1. Fe3Co4Pt3 [P3m1]: PBEsol unit-cell edge length a 2.631 Å, unit-cell parameter c 20.78 Å, ρ$_{calc}$ 13.18 g cm⁻³, ⟨d$_{NN}$⟩ 2.523 Å